vdW-DF2 run on ordered W0.5Mo0.5Rh3 (space group #187) (remark: doubtful: it includes the strain energy of another functional's geometry) finished: formation enthalpy = -0.11 eV per atom